CsCu2TaS4 in Ama2 by r2SCAN+rVV10 → E_hull 0.0 meV/atom, cohesive energy of the solid 4.75 eV/atom, calculated density 4.79 g/cm3, formation energy with SOC -1.035 eV/atom
Zr5Sn3C in P63/mcm, hexagonal by DFT (r2SCAN) → unscreened intraband plasma energy 2.65 eV, lowest bare plasma energy over all polarisations 2.13 eV, lowest-energy plasmon 16.87 eV, solar energy absorption of an opaque layer 50 %, daylight transmittance of a 10 nm film 23 %, hyperbolic bandwidth 0.00 eV